DFT results

| Crystal | Space group | Functional | Remark | Result |
|---|---|---|---|---|
| HfAl4C4 | P-3m1 | r²SCAN | - | D_calc 5.28 g/cm^3; decomposition energy ΔE_d (compound minus competing phases) 15 meV atom⁻¹; cohesive energy per atom 6.09 eV per atom; DOS at E_F 0.035 per eV per atom |
| Th2NpSi2 | P4/mbm | r²SCAN | - | formation energy per atom -0.64 eV per atom |
| Mg2Zr4VN8 | I4/mmm | r²SCAN | - | D_calc 5.44 g/cm^3; decomposition energy ΔE_d (compound minus competing phases) 86 meV atom⁻¹; cohesive energy per atom 6.13 eV per atom; DOS at E_F 0.15 per eV per atom |
| MnBO3 | R-3 | r²SCAN | the magnetic order is undecided | magnetic moment per atom 0.20 μ_B/atom |